Formula & Symmetry & System & Theory & Remark & Result \\
\hline
alpha-PbO & P4/nmm & Ni substituting for Pb, 1 in 16 & vdW-DF-cx & doubtful: it includes the strain energy of another functional's geometry & energy of substitution 1.15 eV \\
monoclinic Zn$_{7}$MgSSe$_{7}$ & Cm & - & HSE06 & - & calculated largest spacing between adjacent energy levels near the Fermi level 2.708 eV; calculated highest occupied to lowest unoccupied eigenvalue gap 2.708 eV \\
orthorhombic IrY$_{3}$O(100) surface & Cmcm & film thickness 3.7 Å & r2SCAN & - & E$_{surf}$ 0.86 J/m^2 \\
tetragonal Ge$_{4}$Si(001) surface & I4$_{1}$/amd & H-capped slab of thickness 14.0 Å & r2SCAN & - & electron affinity 3.58 eV \\
Ba3SrTa2O9 & P-3m1 & Y substituting for Ta, 1 in 4 & r²SCAN+rVV10 & - & net magnetic moment of the simulation cell (spin only) 2 Bohr magnetons; maximum spin magnetic moment on a single atom 0.638 Bohr magnetons \\
Fe6Co2PtNi & P4mm & Mn substituting for Fe (next to 4 Fe and 4 Ni), 8.33% Mn & r2SCAN & - & mean density of states in a window of roughly ±0.4 eV centred on E$_{F}$ 0.533 states/eV per atom; spin polarization near E$_{F}$ -50.83 %; net magnetic moment of the simulation cell (spin only) 45.15 Bohr magnetons; maximum spin magnetic moment on a single atom 3.503 Bohr magnetons \\
tetragonal Pt$_{2}$FeV & P4/mmm & neutral antisite vanadium on the Fe sublattice, relative to the pure elements, supercell of 32 atoms & SOGGA & doubtful: it includes the strain energy of another functional's geometry & formation energy -0.36 eV \\
tetragonal SnAu$_{4}$Y(110) surface & P4/mmm & film thickness 10.3 Å & LDA & - & mean density of states in a window of roughly ±0.2 eV centred on E$_{F}$ 0.360 states/eV per atom \\
Hf2TaTe6 & C2/m & sheet, 1 layer & rev-vdW-DF2 & - & E$_{f}$ -0.53 eV atom⁻¹ \\
tetragonal Al$_{5}$V$_{4}$ & I4/mmm & - & PBEsol & - & mean density of states in a window of roughly ±0.4 eV centred on E$_{F}$ 0.718 states/eV per atom; G$_{VRH}$ 64.17 GPa; polycrystalline Young's modulus (Hill) 167.3 GPa; C$_{11}$ 245.5 GPa; C$_{12}$ 60.51 GPa; C$_{13}$ 118.5 GPa \\
tetragonal FeLiCl$_{4}$ & I$\bar{4}$ & - & r2SCAN & - & cell parameter a 5.521 Å; lattice constant c 10.38 Å; ρ 2.148 g/cm³; ⟨d$_{NN}$⟩ 2.229 Å; shortest interatomic distance 2.201 Å \\
trigonal Ti$_{3}$S$_{5}$Te & P3m1 & point defect V$_{S}^{0}$ (site 5 of 5), relative to the pure elements, supercell of 36 atoms & MACE-MPA-0 (machine-learned potential) & doubtful: it includes the strain energy of another functional's geometry & formation energy 2.00 eV \\